v2-sregTM predicts that HfZrVTe6 (Cm) has a magnetic moment of 0.18 μB per atom. r2SCAN meta-GGA predicts that the (110) surface of Ta2MnFe (P4/mmm) (8.6 Å film) has a magnetic moment of 0.55 μB per atom. DFT (PBEsol) predicts that the (001) WCo8 surface (I4/mmm) (slab thickness = 7.0 Å) has a magnetic moment of 1.10 μB per atom. DFT (PBEsol) gives the (100) surface of Fe2Pd3Ni (C2/m) (7.9 Å film) a magnetic moment of 1.37 μB per atom.